{"formula": "bare Cu(111)", "case": "ordered monolayer of the thiol C11H22S (R-SH → RS* + ½ H2, R = undec-10-enyl), 4.55 molecules per nm², 1 per cell", "xc": "optB88-vdW on rev-vdW-DF2 geometries", "remark": "this kind of calculation missed its lab check; without the metal adatoms that real thiolates bind; such changes were mostly too negative; noisy by about 0.05 eV", "ΔWF upon coating [eV]": -0.73}